First-principles data

With rev-vdW-DF2, we obtain for the reaction Al(acac)I* → Al(acac)* + I* on Al-terminated θ-CuAl2(001) (acac: acetylacetonate) a Al-I distance in the transition state (breaking bond) of 3.83 Å, a magnitude of the transition state's imaginary frequency (rigid slab) of 4 cm-1, a net Bader charge on the adsorbate in the transition state of -2.23 e and a zero-point correction to the forward barrier of -0.03 eV.